Computed values

Q: What does r2SCAN+SOC give for AlRh2Mg (space group P4/mmm)?
A: The density of states within about 0.4 eV of the Fermi level is 0.293 states/eV per atom.

Task: estimate the HSE12s result for Cu substituting for Mn in B2 MnPd (space group Pm-3m) (1 in 16).
Answer: density of states within about 0.4 eV of the Fermi level 0.346 states/eV per atom, spin polarisation near the Fermi level -1.96 %, net spin moment of the cell 4.747 μB and largest spin moment on one atom 4.655 μB

Task: estimate the HSE03 result for Pd3Au4FeMn (space group Cm).
Answer: density of states within about 0.4 eV of the Fermi level 0.315 states/eV per atom, spin polarisation near the Fermi level -16.11 %, largest spin moment on one atom 4.530 μB and energy of mixing from Mn2Au4Pd3 and Fe2Au4Pd3 in the C2/m structure 0.277 meV/atom

Task: estimate the GGA-PBEsol result for a Zn substitutional on Al (site 1 of 2) in Al4InRh5 (space group P4/mmm) (substitution level 1/16).
Answer: density of states within about 0.4 eV of the Fermi level 0.254 states/eV per atom